{"compound": "RuPtP", "space_group": "F-43m", "method": "r2SCAN", "atomic volume [Å^3/atom]": 14.4}
{"compound": "AgBrCl", "space_group": "Cm", "system": "sheet, 2 ML", "method": "mBEEF", "remark": "doubtful", "vacuum work function [eV]": 6.71}
{"compound": "Be2BO3F", "space_group": "R-3c", "system": "Se substituting for O, 1 in 18", "method": "HSE06", "calculated largest energy gap near the Fermi level [eV]": 6.241, "calculated energy gap between occupied and unoccupied states [eV]": 6.241}
{"compound": "NiGeP3", "space_group": "Cc", "system": "(010) surface, 21.1 Å film", "method": "r2SCAN+rVV10", "density of electronic states g(E) within roughly 0.2 eV on either side of the Fermi level [states/eV per atom]": 0.280}
{"compound": "La2Hf3O9", "space_group": "I23", "system": "In substituting for Hf, 1 in 6", "method": "vdW-DF-cx", "remark": "doubtful: it includes the strain energy of another functional's geometry", "substitutional energy [eV]": 8.22}
{"compound": "Rb2PdSSe", "space_group": "Imm2", "system": "neutral vacant palladium site, 35-atom cell, μ_i = μ_i(pure element)", "method": "r2SCAN+D3(BJ)", "formation energy E_f [eV]": 2.62}
{"compound": "V2MoB6", "space_group": "P6/mmm", "system": "neutral vacant molybdenum site, 54 atoms/cell", "method": "r2SCAN+SOC", "density of electronic states g(E) within roughly 0.4 eV on either side of the Fermi level [states/eV per atom]": 0.382}
{"compound": "Hf2MnIr", "space_group": "Fm-3m", "system": "copper substitutional on iridium, 1/8 substitution", "method": "LDA", "remark": "doubtful: it includes the strain energy of another functional's geometry", "substitutional energy [eV]": 2.02}
{"compound": "BaBrI", "space_group": "P-62m", "method": "r2SCAN-L", "atomic volume [Å^3/atom]": 37.2}
{"compound": "Sr4Te3", "space_group": "C2/m", "method": "HSE06", "calculated energy band gap [eV]": 0.00}
{"compound": "ScHfSn", "space_group": "P4/nmm", "system": "(100) surface, slab thickness = 6.3 Å", "method": "rev-vdW-DF2", "vacuum work function [eV]": 3.83}
{"compound": "Y4AsSe3", "space_group": "Cmmm", "system": "iodine substitutional on selenium (site 1 of 2), 1/12 substitution", "method": "SCAN+rVV10", "density of electronic states g(E) within roughly 0.4 eV on either side of the Fermi level [states/eV per atom]": 0.410}
{"compound": "MgSeO4", "space_group": "Pnma", "system": "bromine substitutional on oxygen (site 3 of 3), 1/32 substitution", "method": "HSE06", "remark": "doubtful: a label or description may not fit the structure that was computed", "⟨d_NN⟩ at the dopant site [Å]": 2.543}
{"compound": "Mg2Cd2Zn4AsTe7", "space_group": "P1", "system": "two dopants in close proximity", "method": "r2SCAN", "remark": "doubtful: the moment doesn't fit the electron count, so bands are partly filled on this k-mesh", "cell spin magnetic moment [Bohr magnetons]": 0.589, "largest atomic spin magnetic moment [Bohr magnetons]": 0.071}
{"compound": "CrIn2Se4", "space_group": "Imma", "system": "neutral chromium-on-indium antisite defect (6-fold site), 28 atoms/cell", "method": "LDA", "density of electronic states g(E) within roughly 0.4 eV on either side of the Fermi level [states/eV per atom]": 0.345, "DOS spin polarization near E_F [%]": 31.33, "cell spin magnetic moment [Bohr magnetons]": 17.31, "largest atomic spin magnetic moment [Bohr magnetons]": 3.676}
{"compound": "Hf2Zr3C2N3", "space_group": "R3m", "system": "boron substitutional on carbon (next to 3 Hf and 3 Zr), 1/8 substitution", "method": "r2SCAN+SOC", "density of electronic states g(E) within roughly 0.4 eV on either side of the Fermi level [states/eV per atom]": 0.220}